{"compound": "monoclinic C₄Cr₃NbTa₄", "space_group": "Pm, #6", "method": "MACE-MPA-0 (machine-learned potential)", "remark": "without LO-TO splitting", "highest-frequency Γ mode without LO–TO splitting [cm⁻¹]": 638}